Computed values

Er₂CuGa (space group #123)
functional: isotropic Eliashberg theory in r2SCAN
superconducting temperature by isotropic Eliashberg theory: 0.6 K

ZrNb₂C₃ (space group #164)
functional: isotropic Eliashberg theory in PBEsol
superconducting temperature by isotropic Eliashberg theory: 5.6 K

CaIn (space group I4/mmm)
functional: isotropic Eliashberg theory in r2SCAN
superconducting temperature by isotropic Eliashberg theory: 0.0 K

PrPtSn (space group #189)
functional: isotropic Eliashberg theory in r2SCAN
superconducting temperature by isotropic Eliashberg theory: 0.0 K